formula & system & theory & remark & electrostatic potential offset Δφ of the upper layer relative to the lower (averaged over atomic positions) [mV] \\
\hline
a parallel bilayer of BN in Ab Bc stacking & under a vertical pressure of 0.5 GPa, sites lettered from the bottom, anions in capitals & rev-vdW-DF2 with spin-orbit coupling & not checked against measurements & 145.3 \\
antiparallel-stacked PtS₂ bilayer in the AbC AcB configuration & out-of-plane pressure of 2 GPa, stacking labeled bottom to top, anions in uppercase & rev-vdW-DF2 with spin-orbit coupling & not checked against measurements & 129.5 \\
antiparallel-stacked ZrSe₂ bilayer in the AbC AcB configuration & site order: bottom to top, uppercase = anion & rev-vdW-DF2 with spin-orbit coupling & not checked against measurements & 75.7 \\
antiparallel-stacked PtSe₂ bilayer in the AbC AcB configuration & out-of-plane pressure of 4 GPa, stacking labeled bottom to top, anions in uppercase & HSE06 on r2SCAN+rVV10 geometries & not checked against measurements & 129.4 \\
an antiparallel bilayer of SnS2 in AbC AcB stacking & under a vertical pressure of 1 GPa, sites lettered from the bottom, anions in capitals & rev-vdW-DF2 with spin-orbit coupling & not checked against measurements & 30.5 \\
pair of In₂S₃ monolayers isostructural with α-In₂Se₃ and stacked fourfold side to fourfold side as AcBbA (lower) and BcCaB (upper) & site order: bottom to top, uppercase = anion & HSE06 on r2SCAN+rVV10 geometries & not checked against measurements; a layer's own planes slip at some shifts, so it may keep its form only by symmetry & 21.7 \\
double-layer α-In₂Se₃ with an AcBbA lower layer (4-fold side up) and a BcCaB upper layer (4-fold side down) & anion sites in capitals, lowest plane first, at a biaxial strain of +2% & HSE06 on r2SCAN+rVV10 geometries & not checked against measurements; a layer's own planes slip at some shifts, so it may keep its form only by symmetry & 12.2 \\
vdW bilayer of InSe with zero twist angle and AbbA BccB stacking & out-of-plane pressure of 1 GPa, stacking labeled bottom to top, anions in uppercase & HSE06 on r2SCAN+rVV10 geometries & not checked against measurements & -1.4 \\